First-principles data

* amorphous InGaZnO₄ with a low mass density of 5.53 g cm⁻³, O atom (neighbours Ga at 1.86 Å (which has 4 O), Zn at 1.94 Å (4 O), Zn at 2.06 Å (4 O), Zn at 2.09 Å (5 O); 2.32 Å from the defect) at an O vacancy (charge +2; the missing O was bonded to 1 In and 3 Zn; nearest metals Zn at 2.1 Å, In at 2.2 Å, Zn at 2.7 Å, Zn at 2.8 Å and Ga at 3.3 Å), 1 eV broadening, energy scale calibrated to ZnO's measured peak: r2SCAN with half a core hole (remark: not checked against measurements; a learned potential made the glass) peak cross-section of the O K-edge absorption (1st of 3 peaks) 1.12 Mb, peak cross-section of the O K-edge absorption (2nd of 3 peaks) 0.94 Mb, peak cross-section of the O K-edge absorption (3rd of 3 peaks) 0.66 Mb